HSE06 gives MgCd2Zn3S6 (P31m) a volume per atom of 22.2 Å3/atom.